Simulation summary

Within r2SCAN, an intermetallic Y3Tl(10-11) slab in P6_3/mmc, No. 194 is found to have a surface energy σ of 1.04 J/m2.

an ErSiO(0001) slab in R-3m, No. 166 was studied in r2SCAN, where its surface energy σ equals 1.08 J/m2.

Within r2SCAN, the (103) surface of Ni15ZnGe4 (nickel zinc germanide) in P4/mmm, No. 123 is found to have a surface energy σ of 2.32 J/m2.

Within r2SCAN, the (21-30) surface of CaCu5-type LaNi5 in P6/mmm is found to have a surface energy σ of 1.91 J/m2.

The (102) surface of Cu3AlSe4 (copper aluminum selenide) in I-42m, No. 121 was studied in r2SCAN+rVV10, where its surface energy σ equals 0.64 J/m2.

an intermetallic Ni3Cu4Zn(100) slab in P4/mmm, No. 123 (no spin) was studied in r2SCAN, where its surface energy σ equals 1.94 J/m2.

a FeB-type NiY(102) slab (no spin) was studied in r2SCAN, where its surface energy σ equals 1.25 J/m2.

The (10-12) surface of FeZrI6 (iron zirconium iodide) in P-31c, No. 163 was studied in r2SCAN+rVV10, where its surface energy σ equals 0.25 J/m2.

a SrBa3Sb2O9(10-11) slab in P6_3/m, No. 176 was studied in r2SCAN (remark: perhaps lowered by a distortion), where its surface energy σ equals 1.04 J/m2.

Within r2SCAN+rVV10, the (001) surface of La3Zn11 in Immm is found to have a surface energy σ of 1.22 J/m2.

Within r2SCAN, the (100) surface of BaSrInSbO6 in F-43m (remark: may be polar) is found to have a surface energy σ of 1.20 J/m2.

a RbSH(211) slab in I4/m, No. 87 was studied in r2SCAN+rVV10, where its surface energy σ equals 0.28 J/m2.

Within r2SCAN, the (331) surface of Cd4TeS3 in P-43m is found to have a surface energy σ of 0.48 J/m2.

Within r2SCAN+rVV10, the (111) surface of KAg2Te2 (potassium silver telluride) in P2_1/m, No. 11 is found to have a surface energy σ of 0.43 J/m2.

The (131) surface of Na3LiGa4Se6 (sodium lithium gallium selenide) in C2/m, No. 12 was studied in r2SCAN+rVV10, where its surface energy σ equals 0.43 J/m2.

The (103) surface of Ba7CaW8O32 (barium calcium tungsten oxide) in I-4, No. 82 was studied in r2SCAN, where its surface energy σ equals 0.57 J/m2.

a BiSn16Cd8Be8P31(11-1) slab in P1, No. 1 was studied in r2SCAN (remark: may be polar), where its surface energy σ equals 0.77 J/m2.

Within r2SCAN, a Ga8HgMg15Ag8Te32(101) slab in I-4, No. 82 is found to have a surface energy σ of 0.38 J/m2.

Within r2SCAN+rVV10, the (10-12) surface of ZnWN2 (zinc tungsten nitride) in P6_3mc, No. 186 is found to have a surface energy σ of 2.65 J/m2.

The (111) surface of La3AlTe6 (lanthanum aluminum telluride) in Cmc2_1, No. 36 was studied in r2SCAN, where its surface energy σ equals 0.45 J/m2.

The (010) surface of Tm3ZnN (thulium zinc nitride) in Pnma, No. 62 was studied in r2SCAN, where its surface energy σ equals 1.41 J/m2.

Within r2SCAN, an intermetallic SrNi2Ir3(20-21) slab in P6/mmm, No. 191 (no spin) is found to have a surface energy σ of 1.97 J/m2.

The (102) surface of AgInSeS in I212121 was studied in r2SCAN, where its surface energy σ equals 0.42 J/m2.

The (10-1) surface of PbMg8Cd15S24 (lead magnesium cadmium sulfide) in P1, No. 1 was studied in r2SCAN, where its surface energy σ equals 0.45 J/m2.